Simulation summary

| Compound | Symmetry | System | Method | Calculated band gap [eV] | observed |
|---|---|---|---|---|---|
| GeSi<sub>2</sub>N<sub>4</sub> | P2<sub>1</sub>/m | biaxial ε<sub>∥</sub> = -1.5%, (001) plane | DFT (PBE) | 3.8 | - |
| InNiIrMn | F-43m | - | revPBE | 0.0 | - |
| RuSe2 | Pnnm | - | GW (G0W0@PBEsol) | 0.6 | RuSe2 (Pa-3): band gap 0.9 eV |
| SnPbCl<sub>4</sub> | - | nanosheet, ε<sub>xx</sub> = +4%, other strain components zero, x ∥ shortest lattice vector | DFT (r2SCAN) | 2.7 | - |